Calculated properties

Calculations on ordered K₀.₅Na₀.₅Ta₀.₅Nb₀.₅O₃ (F-43m) with LAK (remark: doubtful: it includes the strain energy of another functional's geometry) yield an E_mix (ref. K₂TaNbO₆ and Na₂TaNbO₆, both Fm-3m) of 2.301 meV atom⁻¹.